[DFT-r2SCAN] Sc₂MnMoO₆ (R3, No. 146): 589 nm refractive index = 2.070, 193 nm refractive index = 2.621
[HISS+SOC] Ag₂HgGeSe₄ (1 0 0) (I-42m, No. 121), d_slab = 14.7 Å: calculated min. direct gap = 1.499 eV
[DFT-PBEsol] Ba2TmCu3O6 (P4/mmm), (101) surface, 7.3 Å film: net magnetization = 0.23 μ_B/atom
[DFT-HSE06] Sr₂GaSbP (1 0 0) (P2₁/m, No. 11), d_slab = 13.9 Å: N(E) within ~0.2 eV of EF = 0.311 states/eV per atom
[r2SCAN+SOC] CaPtAl₂ (11-20) (R3m, No. 160), d_slab = 6.5 Å: workfunction = 3.58 eV
[DFT-r2SCAN] SrRh2Ga2 (P4/nmm), (100) surface, 8.7 Å film: workfunction = 3.70 eV
[DFT-r2SCAN] fcc Fe (Fm-3m, No. 225), cobalt substitutional (CoFe), 12.5% Co substitution: lattice constant a = 3.627 Å, mean dopant–neighbour distance over the 12 closest atoms = 2.565 Å, volume change per atom = -1.671 %
[vdW-DF2] Sr₆Sb₃O₂, (101)-oriented film, ~15 Å thick, indexed on the ordered crystal's axes, outermost O replaced by C: N(E) within ~0.2 eV of EF = 0.778 states/eV per atom
[r2SCAN+rVV10] RhCu5 (P4/mmm), (110) surface, 5.5 Å film: calculated band gap = 0.00 eV
[BLYP] MgSc2Ir (Fm-3m), (110) surface, 4.7 Å film: workfunction = 2.59 eV
[optPBE-vdW] HgZn₂STeSe (Cm, No. 8) (remark: doubtful: it includes the strain energy of another functional's geometry): heat of formation = -0.43 eV per atom
[DFT-PBEsol] LaB₈ (P6/mmm, No. 191): heat of formation = 0.61 eV per atom
[DFT-HSE06] CaLa₂Se₄ (I-42d, No. 122), iodine-on-selenium substitution (ISe), 1/16 substitution: calculated largest energy gap near the Fermi level = 2.549 eV, calculated gap between the highest occupied and lowest unoccupied levels = 0.000 eV
[r2SCAN+rVV10] WCo4Al (P-3m1), (10-10) surface, 12.0 Å film: E_surf = 2.68 J/m^2
[DFT-PBEsol] Nb₂RhAl₃ (P6₃/mmc, No. 194), neutral niobium antisite on the rhodium site (NbRh), 36-atom supercell: N(E) within ~0.4 eV of EF = 0.625 states/eV per atom
[DFT-r2SCAN] PtPd₆Cu (P4/mmm, No. 123), neutral copper antisite on the platinum site (CuPt), 32-atom supercell: mean outward displacement of first-shell atoms from the defect site = -0.027 Å, max. displacement of host atoms = 0.035 Å